Q: What does hybrid DFT (HSE06) give for Ag5Cu3 in No. 25 (remark: doubtful: it includes the strain energy of another functional's geometry)?
A: The formation energy per atom is 0.06 eV per atom.

Q: What does r2SCAN+SOC give for a neutral Pt vacancy in Pt2CuGa in I4/mmm (32-atom cell, from the pure elements)?
A: The defect formation enthalpy ΔH_f is 1.41 eV.

Task: estimate the DFT (r2SCAN) result for lead substituting for aluminum in AgZn2AlO4 in No. 121 (1 of 4 replaced).
Answer: ΔE_sub 6.70 eV

Q: What does DFT (PBEsol) give for Ti4AlGeN2 in P-6m2?
A: The formation energy per atom is -1.33 eV per atom.